Simulation summary

| Crystal | System | Functional | d(Si-Si) of the new bond, product [Å] | new Si-H bond length in the product [Å] |
|---|---|---|---|---|
| H-covered Si(001)-2×1 with unrebonded SB steps | reaction SiCl2(g) + H* → SiHCl2* (insertion in a surface bond) at a surface Si atom at a step's edge, 4.73 nm² supercell | r2SCAN+rVV10 | 2.36 | 1.48 |